First-principles data

formula	space group	method	computed energy band gap [eV]
RuSbO4	P2/c	HSE06 hybrid DFT	1.72
monoclinic copper zirconium selenide Cu2ZrSe3	P2_1/m, #11	HSE06 hybrid DFT	1.01
Zr2TiNi3PdAs4	Pm	HSE06 hybrid DFT	0.00
VCoCuAl	F-43m	HSE06 hybrid DFT	0.10
triclinic strontium hafnium iridium oxide Sr4Hf3IrO12	P-1, #2	HSE06 hybrid DFT	1.10
monoclinic C6H16I4N2Pb	P2_1/c, #14	HSE06 hybrid DFT	2.90
monoclinic potassium yttrium hafnium sulfide K3Y2HfS6	C2/m, #12	r2SCAN meta-GGA	0.00
SrVSi2O6	C2/c	HSE06 hybrid DFT	3.48
orthorhombic CaMgPtSn intermetallic	Amm2, #38	HSE06 hybrid DFT	0.00
trigonal potassium sodium neptunium oxide K3NaNp2O9	P-3m1, #164	HSE06 hybrid DFT	2.83
monoclinic sodium strontium bismuth selenide NaSrBiSe3	P2_1/m, #11	HSE06 hybrid DFT	2.21
monoclinic HgSO4·3H2O	Cc, #9	HSE06 hybrid DFT	4.46
Pb7Cl2F12	P-6	HSE06 hybrid DFT	5.39
rhombohedral GaP3Se4Y8	R-3m, #166	r2SCAN meta-GGA	0.00
monoclinic gadolinium molybdenum oxide GdMoO5	P2_1/c, #14	HSE06 hybrid DFT	3.77
triclinic lithium neptunium vanadium oxide LiNpVO6	P-1, #2	HSE06 hybrid DFT	3.61
monoclinic Br2Cl4K2Ta	C2/m, #12	r2SCAN+rVV10	0.39
AcZn2VN4	I-42m	HSE06 hybrid DFT	2.38
monoclinic F4OOs	P2_1/c, #14	HSE06 hybrid DFT	2.56
monoclinic C6H5Ag2ClO5S	P2_1/c, #14	r2SCAN+rVV10	2.81
trigonal lithium silver bromide LiAgBr2	P3m1, #156	HSE06 hybrid DFT	3.44
rhombohedral Na6PdAu2 intermetallic	R-3m, #166	r2SCAN meta-GGA	0.00
BaCaCdP2	Cmc21	HSE06 hybrid DFT	1.50
rhombohedral Y4Rh2Ga intermetallic	R-3m, #166	r2SCAN meta-GGA	0.00
rhombohedral iron technetium oxide FeTc3O12	R3c, #161	r2SCAN meta-GGA	2.21
monoclinic IO8RbSe2	C2/m, #12	HSE06 hybrid DFT	3.58
Na4CrNp3N8	C2/m	HSE06 hybrid DFT	1.03
K2MgMo2O8·2H2O	P-1	HSE06 hybrid DFT	5.91
cubic strontium cobalt molybdenum oxide Sr2CoMoO6	Fm-3m, #225	HSE06 hybrid DFT	2.26
monoclinic BrClHLi	Cm, #8	HSE06 hybrid DFT	6.26
orthorhombic Ca2AgZn intermetallic	Amm2, #38	r2SCAN meta-GGA	0.00
CaMoF5	P21/c	HSE06 hybrid DFT	4.04